Simulation summary

| formula | space group | system | theory | remark | result |
|---|---|---|---|---|---|
| initially unpassivated, dimerized silicon (100) in the buckled p(2×2) structure, after taking up 1.7 HBr per nm² by adsorption | - | periodic surface cell, 1.18 nm² in area | r2SCAN+rVV10 | - | mean Bader charge per added hydrogen atom bonded to 1 Si -0.65 e; ⟨d(H–Si)⟩ for added H bonded to 1 Si 1.489 Å |
| β-Ga2O3 | C2/m | Te on O's site, on the O site with 3 Ga neighbours at a mean 1.91 Å, net spin 0 μB at charge +4 and 1 μB at charge +3 | HSE06 hybrid DFT | the same atoms are lower as another defect; a lower electronic state was found; one charge is never the lowest (negative U); one vibration describes it poorly; the host also self-traps holes; from an extrapolated curve; such barriers missed their lab check, and real ones can be far lower | Marcus barrier for valence-band hole capture by the +3 charge state 0.00 eV |
| wurtzite Ga0.75Sc0.25N containing 50 at.% aluminum relative to total cations | - | cell and ions relaxed to zero stress, single Al24Sc12Ga12N48 SQS cell | r2SCAN+rVV10 | - | theoretical density 4.063 g cm⁻³; effective polar-mode frequency perpendicular to the c-axis 597 cm^-1; effective polar phonon frequency (∥ c) 503 cm^-1 |
| unimolecular gas-phase decomposition of PtO(OH)2 to PtO(OH) + OH | - | - | B2GP-PLYP-D3(BJ)//ωB97X-D3(BJ) | not checked against measurements; spin-contaminated | bond strength (BDE, 0 K) 2.65 eV |
| bond scission of adsorbed NH2 that gives NH* and H* on tungsten (110) | - | - | RPBE//rev-vdW-DF2 | not checked against measurements | energy change of the surface reaction, each species adsorbed on its own -0.89 eV |
| ferroelectric orthorhombic hafnium oxide | - | point defect Ta_{i} | DD-RSH-CAM | a lower state may be missing; an unsure finite-size correction; this method missed its lab check on levels | E_ZPL (electron capture, initial charge +5) 3.64 eV; reorganisation energy λ for electron capture by a centre of charge +5 1.32 eV; mean energy of the phonons coupled to electron capture by a center of charge +5 70 meV; lower-bound Huang-Rhys factor for capture of an electron by the defect with charge +5 18.8; configuration-coordinate crossing-point barrier for electron capture by the +5 charge state 1.02 eV; luminescence peak if a centre of charge +5 captures an electron radiatively 2.32 eV |
| methylated amorphous SiO2 (a model of SiOCH), with 2.8 Si-CH3 and 1.4 OH per nm² | - | reaction C3H9Si* + NH3 → C3H11NSi + H* at a full inhibitor layer of (dimethylamino)trimethylsilane (bound by SiMe3(NMe2) + H* → SiC3H9* + C2H7N; 0.7 per nm²), 1.45 nm² cell | HSE06-D3(BJ)//r2SCAN+rVV10 | r2SCAN+rVV10 missed its lab check on layers' densities and losses; one patch of a glass that a learned potential made; the slab may have a lower form | transition-state energy relative to the adsorbed state 1.47 eV; transition-state energy referenced to the reactants at infinite separation 1.10 eV; reaction energy from the separated reactants to the adsorbed products 0.15 eV; overall reaction energy, separated reactants to separated products 1.10 eV; desorption energy E_des of the gas-phase product 0.95 eV |
| Cu(111) (clean surface) | - | bis(ethylcyclopentadienyl)ruthenium adsorbed on a full inhibitor layer of methanesulfonic acid (bound by MeSO3H → CH3SO3* + ½ H2; 5.4 per nm²), surface cell area 1.48 nm², p = 10 Pa | transition-state theory on rev-vdW-DF2//r2SCAN+rVV10 | not checked against measurements; the reference layer relaxed to a lower form; with estimated vibrations | log10 of the equilibrium site occupancy (fraction of sites) by the intact molecule at 250 °C, neglecting reactions -9.6 |